Computed values

compound	case	functional	remark	result
dissociation of adsorbed SiHF2 into adsorbed SiHF and F on the Co/Si-terminated CoSi(100) surface	-	harmonic transition-state theory on r2SCAN+rVV10//rev-vdW-DF2	the same calculation in rev-vdW-DF2 missed its lab check on barriers; the slab's lower magnetic state isn't used	log₁₀ of the forward rate constant k_f (s⁻¹) at 200 °C 5.2; log₁₀ of the forward rate constant k_f (s⁻¹) at 300 °C 6.5; log₁₀ of the forward rate constant k_f (s⁻¹) at 400 °C 7.5; base-10 logarithm of the per-site reverse rate constant in s⁻¹ at 300 °C and unit coverages 11.2
reaction MoCp(NO)* → Mo(NO)* + (Cp)* on Mo(110)	-	harmonic transition-state theory on RPBE//rev-vdW-DF2	the path may rise further; only an estimate, as no saddle converged	log₁₀ of the forward rate constant k_f (s⁻¹) at 200 °C 0.8; log₁₀ of the forward rate constant k_f (s⁻¹) at 300 °C 3.0; log₁₀ of the forward rate constant k_f (s⁻¹) at 400 °C 4.5
zinc-blende boron arsenide	Sb substituting for B, defect charge of +2	PBEsol	from a small supercell, whose images affect the defect strongly	nearest-neighbor Sb–As distance (4 As atoms) 2.46 Å; Sb–As bond-stretching force constant (4 nearest As neighbours) 12.7 eV/Å²
dried amorphous SiO2, with strained, exposed Si and 1.4 free OH per nm²	C atom (bonded to 2 H and 2 C; C-C 1.52 Å) of intact adsorbed BuPO3H2, coverage 0.69 per nm²	HSE06 ΔSCF on r2SCAN+rVV10 geometries	not checked against measurements; one small patch, and a learned potential made the glass; the surface is metastable, as it has a lower form; at best metastable, as a reacted form is lower	core-level C 1s binding-energy shift (relative to C bonded to 2 H and 2 C in gaseous BuPO3H2, 1.52 and 1.52 Å from its heavy neighbours) 0.47 eV
hydroxylated monoclinic ZrO2(-111), with 4.5 bridging OH per nm²	surface Zr atom (bonded to 6 O, and to O of the adsorbate; 1.3 Å below the adsorbate-free surface's top heavy atom) beside reacted H2O2 (split into HO2 (on Zr) and H (on O)), coverage 0.75 per nm²	r2SCAN+rVV10	other products may be lower	shortest Zr–O bond length 2.03 Å; longest Zr-O bond distance 2.35 Å; Zr(surface)-O(adsorbate) bond distance 2.45 Å
AlH3 adsorbed on Al/Co-terminated CoAl(110)	-	rev-vdW-DF2	-	closest Al(ads)–Co(surf) contact 2.34 Å; minimum Al(ads)-Al(surf) bond distance 2.81 Å; closest H(ads)–Co(surf) contact 1.53 Å; maximum Al-H bond length within the adsorbate 1.99 Å
CH2CO* fragmentation step giving CH2* + CO* on an Ru(10-15) slab	-	RPBE//rev-vdW-DF2	not checked against measurements	reaction energy for separately adsorbed reactants and products -0.53 eV
4H-silicon carbide	Sn substituting for C, 4H phase, 1×10²⁰ cm⁻³ defects on C h sites, charge state +1, 1 unpaired spin each, without free-carrier scattering, orientationally averaged	HSE06 (partly with r2SCAN force constants) + T-matrix and Boltzmann transport	the same calculation in r2SCAN missed its lab check on dopants that give free carriers; the defect's scattering is probably a little low; leaves out scattering by the defect's spin or reorientation; rough, as its electronic state depends on the k-points	phonon thermal conductivity at 300 K with mean free paths limited to 20 nm by boundary scattering 22.4 W/(m K); phonon thermal conductivity at 300 K with mean free paths limited to 100 nm by boundary scattering 41.8 W/(m K); phonon thermal conductivity at 300 K with mean free paths limited to 1000 nm by boundary scattering 61.7 W/(m K)
Ru on Ti's site in amorphous Ru50Ti50	mean over sites	PBEsol on r2SCAN geometries	the same calculation in r2SCAN missed its lab check; a learned potential made the glass; only 1 site gave a value; sites were chosen for an easy hop of the host's atom	difference in vacancy-mediated diffusion activation energy from Ti self-diffusion, taken as barrier difference less vacancy binding energy 0.37 eV
hydroxylated α-Al2O3(0001), with 15.3 bridging OH per nm²	band of the O-H stretch of hydrogen-bonded OH bonded to two Al (the 2nd highest in wavenumber of 4 such; 3 modes per cell) at the reacting site before the step O-H* + O-MoF5* → (O)2MoF4* + HF (earlier: MoF6 binds at O-H and loses F as HF), 1.4 nm² cell	PBEsol	not checked against measurements	infrared band strength per cell for out-of-plane polarisation 110 km/mol
amorphous WO3 with 4.1 OH per nm² (a model of tungsten's native oxide)	reaction O-H* + HfCp(NMe2)3 → O-Hf(C5H5)(NMe2)2* + HNMe2 (HfCp(NMe2)3 = (cyclopentadienyl)tris(dimethylamido)hafnium), 1.46 nm² cell	r2SCAN+rVV10	not checked against measurements; one patch of a glass that a learned potential made	reaction energy before product desorption, relative to the separated reactants -2.43 eV; energy of the separated products relative to the separated reactants -1.51 eV; reaction energy for desorption of the gaseous product 0.92 eV
wurtzite-structure GaN containing 16.7 at.% zinc and 16.7 at.% silicon relative to total cations	fully relaxed Ga32Zn8Si8N48 supercell, one special quasi-random structure	r²SCAN	not checked against measurements	piezoelectrically stiffened longitudinal sound velocity along the c axis 8.31 km/s
amorphous InGaZnO4 with a low mass density of 4.75 g cm⁻³	O atom (bonded to 1 In and 2 Ga; 3.47 Å from the defect) at interstitial H (charge +1; as a hydroxyl; nearest metals Ga at 2.6 Å, In at 2.8 Å, Ga at 2.9 Å, Zn at 3.0 Å and Zn at 3.4 Å)	LAK on r2SCAN geometries	such values missed their lab check; a learned potential made the glass	¹⁷O quadrupole coupling constant (C_Q) 5.21 MHz
reaction of adsorbed Mo(NH)F3 with adsorbed H to produce adsorbed Mo(NH)F2 and HF on the Mo/N-terminated (001) surface of β-Mo2N	-	optB88-vdW//rev-vdW-DF2	the same calculation in rev-vdW-DF2 missed its lab check	energy barrier measured from the isolated adsorbed reactants 2.38 eV
the aqueous cleavage of the Si-N bond of Si(OH)3-NH2 (a cluster model of silicon nitride) by F⁻ with NH4⁺	3 further explicit waters, etchant at 1 mol/L, its parts already together, associative path	r2SCAN-D4/SMD//B3LYP-D4	this method missed its lab check; ωB97M-V's Si-N barriers are far below those from measured etch rates	ΔG‡ at 25 °C (maximum rise in G from the reactants or any prior minimum) 29.9 kJ mol⁻¹; log10 k (Eyring, per bond, k in s⁻¹, 25 °C, 1 M preassociated etchant) 7.6
rs-MgO (16-f.u. supercell, 2 Mg replaced with Be)	one quasi-random cell, (111) film at -2% biaxial strain, space group P1, pseudocubic axes a ≤ b ≤ c, single domain at 0 K and fixed strain	PBEsol	the same calculation in r2SCAN+rVV10 missed its lab check; r2SCAN+rVV10 misses the rise in permittivity seen in real (Be,Mg)O films	minimum eigenvalue of the total (electronic + ionic) dielectric tensor 9.39; principal static dielectric constant ε_2 (ε_1 ≤ ε_2 ≤ ε_3) 10.5; largest principal static dielectric constant 10.7